Compound; Space group; System; Method; Total spin moment per cell [μ_B]; Maximum local spin moment [μ_B]
As3Cu2OU2; P4/nmm, #129; La at the U position (12-fold site), 12.5% La doping; HSE06; 14.35; 1.976